GGA-PBE run on MgO (R-3m) finished: electron effective mass = 0.40 electron masses
GLLB-SC run on Zn4SSe2Te (P3m1, No. 156), (0001)-plane biaxial strain: +2.4% finished: electron effective mass = 0.14 electron masses
GGA-PBE run on SnGe6SeTe6 (Cm), +4.5% uniaxial strain along [100] finished: electron effective mass = 0.24 electron masses
GGA-PBEsol run on Mg2ZnSSe2 (I-4m2, No. 119) finished: electron effective mass = 0.17 electron masses
SCAN run on Mo4S5SeTe2 (Cm) finished: electron effective mass = 0.64 electron masses
GGA-PBE run on Ti3SiO8 (Cmmm, No. 65) (remark: doubtful) finished: electron effective mass = 1.12 electron masses
RPBE run on MgZn2O3 (Cmc2_1, No. 36), +1.5% shear, axes [010] and [100] finished: electron effective mass = 0.25 electron masses
GGA-PBEsol run on scheelite SrWO4 (I41/a), +3.6% uniaxial strain along [001], other dimensions held finished: electron effective mass = 2.71 electron masses
LDA run on GeSiN2O (Cc, No. 9), ε_biax = +3% in the (010) plane, all other strains zero finished: electron effective mass = 0.44 electron masses
vdW-DF2 run on Li2CdZnF6 (R3, No. 146), (11-20)-plane biaxial strain: -0.5% finished: electron effective mass = 0.53 electron masses
r²SCAN run on tantalum(V) oxide (Ta2O5) (Cm, No. 8), +3% shear, axes [010] and [001] finished: electron effective mass = 2.41 electron masses
r²SCAN run on AlN (P63/mmc) finished: electron effective mass = 0.30 electron masses